First-principles data

- cubic perovskite BaNbO3 (space group Pm-3m): r²SCAN polarization contrast in reflectance at 633 nm 0 points
- MoK12O6 (space group R-3): r²SCAN polarization contrast in reflectance at 633 nm 10 points, avg. imaginary dielectric constant from band-to-band transitions (800–2500 nm) 7.2, volume-normalized absorption cross-section of a small spherical particle in water, averaged over λ = 700–1350 nm 42.3 μm² per μm³, volume-normalized absorption cross-section of a small spherical particle in water, averaged over λ = 400–700 nm 14.1 μm² per μm³
- Nb3ZrO8 (space group P-4m2): r²SCAN polarization contrast in reflectance at 633 nm 39 points, avg. imaginary dielectric constant from band-to-band transitions (800–2500 nm) 3.6, volume-normalized absorption cross-section of a small spherical particle in water, averaged over λ = 700–1350 nm 18.8 μm² per μm³, volume-normalized absorption cross-section of a small spherical particle in water, averaged over λ = 400–700 nm 22.7 μm² per μm³
- AlPdO2 (space group R-3m): r²SCAN polarization contrast in reflectance at 633 nm 18 points, avg. imaginary dielectric constant from band-to-band transitions (800–2500 nm) 3.9, volume-normalized absorption cross-section of a small spherical particle in water, averaged over λ = 700–1350 nm 12.0 μm² per μm³, volume-normalized absorption cross-section of a small spherical particle in water, averaged over λ = 400–700 nm 30.7 μm² per μm³